Simulation summary

Formula	System	Theory	Remark	Zn 1s binding energy shift without final-state effects, relative to the Zn average in the defect-free film [eV]	Initial-state chemical shift of the Zn 1s XPS binding energy from the same atom's defect-free value [eV]
InGaZnO₄ in the amorphous phase	Zn atom (bonded to 5 O; 3.78 Å from the defect) at an O vacancy holding two H (charge 0; as two H on metals; the missing O was bonded to 2 In and 1 Ga; nearest metals In at 2.0 Å, Ga at 2.0 Å, In at 2.9 Å, Ga at 3.6 Å and Ga at 3.9 Å)	DFT (r2SCAN)	not checked against measurements; a learned potential made the glass; includes a lasting rearrangement of the glass; with the core hole its sign may differ	-0.11	0.20